DFT results

Crystal & Space group & Method & ρ$_{0λ}$ [10⁻¹⁶ Ω m²] & Minimum ρλ over the transport axes [10⁻¹⁶ Ω m²] & ρλ figure of merit along the least favorable axis [10⁻¹⁶ Ω m²] & Degree of current spin polarization (negative when minority-spin dominated) [%] \\
\hline
Pd2B & P42/mnm & DFT-r2SCAN & 11.7 & 10.3 & 16.3 & 0.00 \\
W2OsN & P63/mmc & DFT-r2SCAN & 17.1 & 13.0 & 46.4 & 0.00 \\
Mn$_{2}$PdAl$_{2}$B$_{2}$ & No. 65 & DFT-r2SCAN & 16.1 & 11.3 & 22.1 & 0.00 \\
Ca$_{2}$MgGe$_{2}$ & No. 127 & DFT-r2SCAN & 28.4 & 18.9 & 37.8 & 6 \\
ZrNi$_{2}$Be$_{3}$ & No. 191 & r²SCAN+rVV10 & 10.7 & 6.7 & 15.3 & -4 \\